compound & symmetry & system & theory & remark & result \\
\hline
AgCoCl₃ (silver cobalt chloride) & - & neutral Co monovacancy (V_Co) in a sheet, 20-atom simulation cell & r²SCAN & not the ground state & net spin moment of the cell 11 μB; largest spin moment on one atom 2.728 μB \\
Rb2TiBr2Cl4 & I4/mmm & - & DD-r²SCANH & - & theoretical band gap 4.48 eV \\
Ba₅Ga₅Si (barium gallium silicide) & P6̄m2, #187 & Sb at the Si position (Sb_Si), on 1 of 4 sublattice sites & HSE & doubtful & density of states within about 0.4 eV of the Fermi level 0.235 states/eV per atom \\
intermetallic NbRuCu & I4mm, #107 & - & SevenNet-l3i5 (machine-learned potential) & - & lowest optical phonon at the zone centre (negative if imaginary) 158.2 cm⁻¹ \\
CN₃Nb₄Ta₄ & P3m1, #156 & neutral interstitial O atom (Oᵢ), 48-atom simulation cell & r²SCAN & - & density of states within about 0.4 eV of the Fermi level 0.402 states/eV per atom \\
intermetallic Mg₄In₃ & P6₃/m, #176 & Cu at the Mg position (Cu_Mg) (next to 9 In and 3 Mg), on 1 of 16 sublattice sites & r²SCAN & doubtful & substitution energy 0.64 eV \\
B₄Co₉P₂Pd & P1, #1 & close dopant pair & r²SCAN & - & shortest distance between the two Pd atoms 2.674 Å \\
intermetallic Rh₄CoGa₅ (110) & P4/mmm, #123 & 4.2 Å thick film & HSE & doubtful & work function 4.74 eV \\
artroeite (AlF₃H₂O₂Pb) & - & N at the O position (N_O) (3-fold site), on 1 of 8 sublattice sites & HSE & - & theoretical widest gap near the Fermi level 3.194 eV; theoretical gap between filled and empty levels 3.194 eV; net spin moment of the cell 1 μB \\
YInSe₃ (yttrium indium selenide) & R3m, #160 & As at the Se position (As_Se) (next to 1 In), on 1 of 21 sublattice sites & HSE06+D3(BJ) & - & theoretical widest gap near the Fermi level 1.154 eV; theoretical gap between filled and empty levels 0.000 eV \\
LaCu2P2 & I4/mmm & (101) surface, 11.0 Å film & HSE & - & density of states within about 0.2 eV of the Fermi level 0.234 states/eV per atom \\
Pb2Sn2S3Se & R-3m & (10-10) surface, 6.0 Å film & r²SCAN & - & electron affinity 4.30 eV \\
intermetallic HfZr₄Ag & P4/mmm, #123 & neutral Hf monovacancy (V_Hf), 24-atom cell, μi = μi(pure element) & GGA-PBEsol & - & formation energy 2.27 eV \\
IrNi3B2 & C2/m & (100) surface, 11.3 Å film & GGA-PBEsol & - & surface energy 2.27 J/m² \\
Sr₂Bi₂O₅ (strontium bismuth oxide) & P2₁/m, #11 & Zn at the Bi position (Zn_Bi) (site 2 of 2), on 1 of 8 sublattice sites & r²SCAN+D3(BJ)-ATM & - & net spin moment of the cell 1 μB; largest spin moment on one atom 0.409 μB \\
Bi4SeTe5 & P2/m & - & r²SCAN+D4 & - & volume 34.3 Å³ per atom \\
Ru6Al4SiGe & C2/m & - & TM & doubtful: it includes the strain energy of another functional's geometry & energy of mixing from Ru3Al2Si and Ru3Al2Ge in the Cmmm structure 2.670 meV/atom \\
F₂OV & Pnn2, #34 & - & HSEsol & - & theoretical gap between filled and empty levels 3.265 eV; largest spin moment on one atom 0.819 μB \\
Ir3PtNi4Si8 & Pm & neutral Si vacancy (site 6 of 8), 32-atom cell & r²SCAN & - & mean outward shift of the defect site's first shell of neighbours 0.047 Å; largest shift of a host atom 0.124 Å \\
Mg2Hg3SSe4 & Cm & - & M06-SX & - & theoretical band gap 0.94 eV \\
Ca2Zn2Bi3 & P-1 & In substituting for Bi (next to 1 Bi, 6 Ca and 1 Zn), 1 in 12 & GGA-PBEsol & - & density of states within about 0.4 eV of the Fermi level 0.221 states/eV per atom \\
Li₂BaCd₂Ge₂ (lithium barium cadmium germanide) & R3̄m, #166 & (101̄1) surface plane, 11.7 Å thick film & r²SCAN & - & mean distance to the nearest neighbour 2.779 Å; distance between the film's outermost nuclei 10.95 Å; shortest distance between two atoms 2.612 Å \\
TiBr₂ (titanium bromide) & C2/m, #12 & isolated sheet, layer number N = 1 & LDA & - & ionization potential 4.47 eV \\
V3Cu2 & I4/mmm & - & GGA-PBEsol & - & lowest optical phonon at the zone centre (negative if imaginary) 151.5 cm⁻¹ \\